Computed values

formula & symmetry & case & method & remark & result \\
\hline
beta-Si3N4 & - & Pt_Si, charge +1, spin 1/2, about Cs symmetry, nucleus: Si with 4 N at 1.71 to 1.74 Å, 3.15 Å from the atom with the most spin & DD-PBE0 on HSE06 geometries & - & net spin on the atom (in its Voronoi cell) 0.004 electrons \\
diamond cubic Si & - & nearest-neighbor C_i–H_i pair, charge 0, spin 1/2, about C1 symmetry, nucleus: Si with 1 C at 1.84 Å and 2 Si at 2.28 Å, with the most spin & PBEsol on HSE06 geometries & - & net spin on the atom (in its Voronoi cell) 0.303 electrons \\
4H-SiC & P6_3mc, hexagonal & nearest-neighbor C_Si–V_Si pair, 4H polytype, charge -1, spin 3/2, on the hexagonal site of Si and the quasi-cubic site of Si, about Cs symmetry, nucleus: Si with 4 C at 1.82 to 1.90 Å, 3.79 Å from the atom with the most spin, mean of 2 alike & PBEsol on HSE06 geometries & - & net spin on the atom (in its Voronoi cell) 0.011 electrons \\
zinc-blende Si0.5Ge0.5 & - & nearest-neighbor V_Si–H_i pair, an ordered alloy, charge -2, spin 1/2, about Cs symmetry, nucleus: Ge with 3 Si at 2.41 to 2.47 Å and 1 H at 2.69 Å, with the most spin, mean of 2 alike & HSE06 & - & net spin on the atom (in its Voronoi cell) 0.201 electrons; net s spin on the atom (in its PAW sphere) 0.054 electrons; net p spin on the atom (in its PAW sphere) 0.084 electrons \\
monoclinic HfO2 & - & La_Hf, charge +2, spin 3/2, about C1 symmetry, nucleus: Hf with 7 O at 2.05 to 2.18 Å, 7.05 Å from the atom with the most spin & HSE06 & a lower, rearranged state exists & net spin on the atom (in its Voronoi cell) -0.024 electrons; net s spin on the atom (in its PAW sphere) -0.001 electrons; net p spin on the atom (in its PAW sphere) -0.001 electrons; net d spin on the atom (in its PAW sphere) -0.024 electrons \\
hafnon (HfSiO4) & - & F_O, charge 0, spin 1/2, about Cs symmetry, nucleus: Hf with 8 O at 2.11 to 2.26 Å, 4.82 Å from the atom with the most spin & r²SCAN on HSE06 geometries & this charge is never the stable one & net spin on the atom (in its Voronoi cell) 0.013 electrons \\
alpha-quartz SiO2 & P3_221, trigonal & nearest-neighbor Ge_Si–P_Si pair, charge 0, spin 1/2, about C1 symmetry, nucleus: Si with 4 O at 1.60 to 1.62 Å, 3.19 Å from the atom with the most spin & PBEsol on HSE06 geometries & this charge is never the stable one & net spin on the atom (in its Voronoi cell) 0.008 electrons \\
rutile SnO2 & P4_2/mnm, tetragonal & Fe_Sn, charge +1, spin 3/2, about D2h symmetry, nucleus: Sn with 6 O at 2.05 to 2.12 Å, 3.69 Å from the atom with the most spin, mean of 4 alike & HSE06 & the ground state is unsure & net spin on the atom (in its Voronoi cell) 0.002 electrons; net s spin on the atom (in its PAW sphere) 0.002 electrons; net p spin on the atom (in its PAW sphere) 0.001 electrons; net d spin on the atom (in its PAW sphere) -0.001 electrons \\
Si2N2O & Cmc2_1, orthorhombic & V_N, charge +2, spin 1/2, about C1 symmetry, nucleus: Si with 1 O at 1.59 Å and 2 N at 1.68 to 1.69 Å, 3.09 Å from the atom with the most spin & DD-PBE0 on HSE06 geometries & this charge is never the stable one & net spin on the atom (in its Voronoi cell) 0.277 electrons \\
cubic diamond (C) & - & nearest-neighbor V_C–H_i pair, charge 0, spin 3/2, about C3v symmetry, nucleus: C with 4 C at 1.49 to 1.55 Å, 1.49 Å from the atom with the most spin, mean of 6 alike & r²SCAN on HSE06 geometries & a state with opposed spins is lower; not HSE06's ground state & net spin on the atom (in its Voronoi cell) -0.002 electrons \\
monoclinic ZrO2 & - & nearest-neighbor V_O–V_O pair, charge -1, spin 1/2, on the O site with 4 Zr at a mean 2.21 Å and the O site with 4 Zr at a mean 2.21 Å, about Ci symmetry, nucleus: Zr with 7 O at 2.05 to 2.28 Å, 4.07 Å from the atom with the most spin, mean of 2 alike & r²SCAN on HSE06 geometries & - & net spin on the atom (in its Voronoi cell) 0.002 electrons \\
ordered Hf0.5Zr0.5O2 & Pc, monoclinic & V_O, polar orthorhombic phase, Hf and Zr in alternate (001) planes, charge +1, spin 1/2, on the O site with 1 Hf and 2 Zr at a mean 2.11 Å, about C1 symmetry, nucleus: Hf with 6 O at 2.03 to 2.18 Å, 3.92 Å from the atom with the most spin & PBEsol on HSE06 geometries & - & net spin on the atom (in its Voronoi cell) 0.172 electrons \\
InGaZnO4 & P2/m & vacancy of Ga next to a vacancy of O, Ga and Zn ordered in rows, charge 0, spin 1/2, on the O site with 2 Ga and 2 Zn at a mean 1.99 Å, about C1 symmetry, nucleus: Ga with 5 O at 1.87 to 2.17 Å, 1.88 Å from the atom with the most spin & r²SCAN on HSE06 geometries & - & net spin on the atom (in its Voronoi cell) -0.010 electrons \\
wurtzite GaN & - & Ni_i, charge +1, spin 1/2, about Cs symmetry, nucleus: Ga with 4 N at 1.90 to 2.04 Å and 1 Ni at 2.38 Å, 2.38 Å from the atom with the most spin & r²SCAN on HSE06 geometries & - & net spin on the atom (in its Voronoi cell) 0.001 electrons \\